Q: What does transition-state theory on optB88-vdW//r2SCAN+rVV10 (no better than guessing on published processes) give for the initial uptake of bis(ethylbenzene)molybdenum after the inhibitor pyridine (100 Pa; a layer with a one-molecule gap in each cell wherever it stays) on bare Mo(110) surface relative to amorphous SiO₂ with 4.1 OH nm⁻² (precursor at 10 Pa) (remark: r2SCAN+rVV10 missed its lab check on sticking probabilities; first steps on ideal surfaces, not a film's selectivity; one patch of a glass that a learned potential made; the limits are for a further step that takes 1 s or no time; the slab has a lower form; this approach missed its lab check on selectivity; uptake on Mo(110) is rough; uptake on SiO2 is rough)?
A: The lower limit of log10 of the uptake rate on Mo(110) over that on SiO2 (150 °C) is -14.7, the lower limit of log10 of the uptake rate on Mo(110) over that on SiO2 (250 °C) is -11.1, the lower limit of log10 of the uptake rate on Mo(110) over that on SiO2 (350 °C) is -9.3, the upper limit of log10 of the uptake rate on Mo(110) over that on SiO2 (150 °C) is -11.6, the upper limit of log10 of the uptake rate on Mo(110) over that on SiO2 (250 °C) is -6.8 and the upper limit of log10 of the uptake rate on Mo(110) over that on SiO2 (350 °C) is -3.5.